Computed values

We ran DFT-HSE06 on triclinic Zn2SnRb2Te4 (space group P-1, #2) and found that its computed widest band gap in the vicinity of the Fermi level is 0.972 eV and its computed energy gap between occupied and unoccupied states is 0.972 eV.
When trigonal TeP2O6F2 (space group P-3, #147) is calculated with PBEsol+D3(BJ) (remark: doubtful: it includes the strain energy of another functional's geometry), the formation energy per atom is -2.01 eV atom⁻¹.
When trigonal Au6Sr2Ge3 (space group P31m, #157) is calculated with OFR2, the mean density of states in a window of roughly ±0.4 eV centred on E_F is 0.393 states/eV per atom.
We ran DFT-PBEsol on a neutral H interstitial in rock-salt LaSb (space group Fm-3m, #225) (Sb-rich limit, 32-atom supercell) and found that its defect formation energy is 0.51 eV.
When the (100) surface of Hf2AlSi2 (space group Immm) (5.7 Å film) is calculated with DFT (LDA), the work function Φ is 4.55 eV.
When tetragonal Zn4Ag4Ba (space group I4/m, #87) is calculated with r2SCAN+SOC (remark: doubtful: it includes the strain energy of another functional's geometry), the formation energy per atom is -0.12 eV atom⁻¹.
We ran DFT-r2SCAN on a neutral Mg vacancy (next to 12 Cu, 1 In and 3 Mg) in Mg3Cu8In (space group Cm) (36-atom cell, from the pure elements) (remark: doubtful: it includes the strain energy of another functional's geometry) and found that its defect formation energy is 1.60 eV.
When the tetragonal Ga4CoRh3(110) surface (space group P4/mmm, #123) (t_film = 10.5 Å) is calculated with DFT-HSE06 (remark: doubtful: it includes the strain energy of another functional's geometry), the surface energy σ is 1.52 J m⁻².